Computed values

Q: What does DFT (PBEsol) give for the (010) surface of NbW in Cmmm, #65 (6.8 Å thick film) (remark: doubtful: it includes the strain energy of another functional's geometry)?
A: The surface energy is 3.14 J m-2.

Q: What does SevenNet-0 (machine-learned potential) give for Sc3AlIn2N6 in Cm?
A: The enthalpy of formation is -1.03 eV atom⁻¹.

Task: estimate the DFT (PBE) result for Ca3CdLa3Pb in R-3m, #166 (remark: doubtful: it includes the strain energy of another functional's geometry).
Answer: enthalpy of formation -0.20 eV atom⁻¹

Q: What does DFT (PBEsol) give for CoFeMnNi5 in P4/mmm, #123?
A: The length of lattice vector a is 3.485 Å and the lattice parameter c is 7.049 Å.

Task: estimate the PET-OMat-S (machine-learned potential) result for Mo_Nb in A15 AlNb3 in Pm-3n, #223 (1 of 24 replaced).
Answer: energy of substitution -0.07 eV

Task: estimate the DFT (PBE) result for the (001) surface of RuNiGe2 in P21/m (6.3 Å film).
Answer: calculated Eg 0.00 eV

Task: estimate the PBE+D3(BJ) result for a (11-20) film of Cs2O (about 8 Å thick, with K for the outermost Cs).
Answer: valence band maximum below the vacuum level 1.87 eV

Q: What does DFT (PBE) give for Zr3Si3N8 in R3?
A: The me* is 1.08 m_0.

Q: What does EAM (force field) give for neutral Fe_i in Fe in I4/mmm, #139 (biaxially strained by -1% in the (001) plane, supercell of 32 atoms, pure-element chemical potentials)?
A: The defect formation energy is 2.71 eV.

Task: estimate the DFT (PBEsol) result for the (11-20) surface of AlAsInSb in P3m1, #156 (8.6 Å thick film).
Answer: avg. NN distance rNN 2.541 Å, slab thickness d between the centres of the outermost atoms 7.146 Å and closest atom–atom distance 2.416 Å

Task: estimate the DFT (PBE) result for neutral V_O (next to 1 Ti and 1 Zr) in O6Pb2TiZr in Pmm2, #25 (30 atoms per supercell).
Answer: average outward relaxation of the first-neighbor shell around the defect 0.065 Å and maximum displacement of a host atom from its unrelaxed position 0.302 Å

Task: estimate the DFT (PBEsol) result for the (110) surface of L10 CuNi (14.0 Å thick film).
Answer: surface energy 2.26 J m-2

Q: What does DFT (PBE) give for AlFeLa2O6 in P4/mmm, #123?
A: The total magnetic moment per atom is 0.15 μB/atom.

Task: estimate the DFT (PBE) result for the (100) surface of NTaZr in P4/nmm, #129 (4.6 Å thick film).
Answer: average DOS within approximately ±0.2 eV of the Fermi level 0.870 states/eV per atom

Q: What does DFT (PBEsol) give for a (11-20)-cut slab of CNbTa (thickness ≈ 9 Å, Hf substituted for the outermost Ta)?
A: The avg. NN distance rNN is 2.118 Å, the thickness t measured between outermost atomic centres is 7.805 Å and the nearest-neighbour separation between a substitutional atom and the host film is 2.153 Å.

Task: estimate the r2SCAN meta-GGA result for AlAsGa2Sb2 in Imm2, #44.
Answer: enthalpy of formation -0.31 eV atom⁻¹

Task: estimate the DFT (PBE) result for GeSi3Sn2 in I-4m2, #119 (remark: doubtful: the gap is so narrow that the bands may be inverted).
Answer: me* 0.06 m_0

Task: estimate the HSEsol result for the (100) surface of AlB2N3 in Imm2, #44 (4.1 Å thick film).
Answer: calculated smallest direct gap 2.521 eV

Q: What does LDA+SOC give for the (11-20) surface of Ge2SbV in R3m, #160 (3.6 Å thick film) (remark: doubtful: it includes the strain energy of another functional's geometry)?
A: The surface energy is 0.91 J m-2.

Q: What does DFT (PBEsol) give for the (11-20) surface of KO3Br in R3m (17.8 Å film)?
A: The EA is 2.60 eV.

Task: estimate the rev-vdW-DF2 result for a freestanding sheet of Br6PbZr in P312, #149 (number of layers: 1).
Answer: enthalpy of formation -1.42 eV atom⁻¹

Task: estimate the DFT (PBEsol) result for N_O (6-fold site) in BiNa3O4 in Cmmm, #65 (25% N-doped, at a (001) biaxial strain of -0.8% (ordered structure's axes)).
Answer: cell spin magnetic moment 1 μ_B and largest single-site spin moment (m_max) 0.651 μ_B

Q: What does LAK give for Al2GaLu4O12Sc in R3, #146 (remark: doubtful: it includes the strain energy of another functional's geometry)?
A: The enthalpy of formation is -3.50 eV atom⁻¹.

Task: estimate the r2SCAN meta-GGA result for Sn substituting for Ga in GaAlAsSb in Pmm2 (1 in 8).
Answer: calculated energy gap between occupied and unoccupied states 0.000 eV